DFT results

Compound; Symmetry; System; Method; Formation energy with Fermi level at valence band top (charge +1) [eV]; Formation energy with Fermi level at valence band top (charge -1) [eV]
ordered Ba1.5Ca0.5Si; #72; interstitial hydrogen, in the growth that favours it most; r2SCAN with HSE06 band edges; 0.42; 0.87